We ran r2SCAN on Zr2Lu2O7 pyrochlore and found that its direction-averaged hole mass m_h (harmonic mean) is 1.243 m_0 and its median photon energy of the optical transitions is 8.934 eV. When HgBe2CdTe4 in I-42m is calculated with vdW-DF2, the direction-averaged hole mass m_h (harmonic mean) is 0.155 m_0, the polycrystalline shear modulus in the Voigt-Reuss-Hill approximation is 18.03 GPa, the Hill Young's modulus E_H is 46.66 GPa, the C11 is 52.63 GPa, the C12 is 28.92 GPa and the C13 is 29.31 GPa. We ran optPBE-vdW on Ga2SSe2 in Cm and found that its direction-averaged hole mass m_h (harmonic mean) is 0.837 m_0. When ZnBeS2 in Pmn21 is calculated with GLLB-SC (remark: doubtful), the direction-averaged hole mass m_h (harmonic mean) is 0.594 m_0. We ran MS2 on NiCl2 in P63mc and found that its direction-averaged hole mass m_h (harmonic mean) is 1.184 m_0 and its maximum site-projected spin moment is 1.596 μ_B. When NiCl2 (CdCl2 type, R-3m) is measured, the ordered moment is 2.11 μB (for Ni). When Cd2K2F2Br3Cl in Pm is calculated with PBEsol+D3 (remark: doubtful), the direction-averaged hole mass m_h (harmonic mean) is 1.112 m_0. When Sn3Ba4TeS12 in Pm is calculated with r2SCAN, the direction-averaged hole mass m_h (harmonic mean) is 1.257 m_0 and the median photon energy of the optical transitions is 5.245 eV. When a two-dimensional (2D) nanosheet of WSTe in R3m (4-layer stack) is calculated with rVV10 (remark: doubtful: the gap is so narrow that the bands may be inverted), the direction-averaged hole mass m_h (harmonic mean) is 0.446 m_0. When PbLi2GeSe4 in I-42m is calculated with optB86b-vdW, the direction-averaged hole mass m_h (harmonic mean) is 0.545 m_0. When RbCsBr2F2 in I4mm is calculated with optB88-vdW, the direction-averaged hole mass m_h (harmonic mean) is 2.592 m_0. When Be4SeO7 in R3 is calculated with PBEsol (remark: doubtful), the direction-averaged hole mass m_h (harmonic mean) is 2.224 m_0. When a two-dimensional (2D) nanosheet of W2S3Se in Cm (1 ML) is calculated with r2SCAN+rVV10, the direction-averaged hole mass m_h (harmonic mean) is 0.424 m_0. We ran PBEsol on Zr2PbBaO6 in R3 and found that its direction-averaged hole mass m_h (harmonic mean) is 1.450 m_0 and its mixing energy relative to PbZrO3 and BaZrO3 in the R-3 structure is -5.303 meV atom⁻¹. When AgAuK2O4 in Amm2 is calculated with LDA (remark: doubtful), the direction-averaged hole mass m_h (harmonic mean) is 2.380 m_0. When Os4Si3Ge in R3 is calculated with PBEsol, the direction-averaged hole mass m_h (harmonic mean) is 1.036 m_0, the polycrystalline shear modulus in the Voigt-Reuss-Hill approximation is 81.12 GPa, the Hill Young's modulus E_H is 217.3 GPa, the largest normal-mode wavenumber at the simulation cell's Brillouin-zone center is 471.0 cm^-1, the median photon energy of the optical transitions is 2.614 eV and the mixing energy relative to OsGe and OsSi in the P213 structure is 9.782 meV atom⁻¹. We ran rVV10 on VNb3O10 in Pm and found that its direction-averaged hole mass m_h (harmonic mean) is 2.181 m_0 and its largest normal-mode wavenumber at the simulation cell's Brillouin-zone center is 941.0 cm^-1.